DFT results

Calculations on the (001) surface plane of TaAlO$_4$ in C2/m (12.4-Å-thick slab) with DFT (PBE) yield an electron affinity of 2.9 eV. Calculations on a two-dimensional structure of sudovikovite (PtSe$_2$) (layer count 3) with rev-vdW-DF2 yield a density of states within about 0.2 eV of the Fermi level of 0.209 states/eV per atom. Calculations on CoMnSi in Pnma with DFT (PBEsol) yield a net magnetic moment of 1.1 μB/atom. Calculations on the (110) surface plane of NbTaTiC$_3$ in I4mm (8.9-Å-thick slab) with r2SCAN+rVV10 (remark: doubtful: it includes the strain energy of another functional's geometry) yield a surface energy of 1.9 J/m2.